DFT results

We ran ωB97X-D3(BJ) on the abstraction reaction OH + Ta(N(CH₃)₂)5 → Ta(CH₃NCH₂)(N(CH₃)₂)4 + H₂O (gas phase) and found that its Hirshfeld charge of Ta in the first product is 0.73 e, its length of the newly formed O–H bond in the second product is 0.96 Å, its BO_Mayer(O–H) of the new bond in product 2 is 1.00 and its Hirshfeld atomic charge of O in the second reaction product is -0.33 e.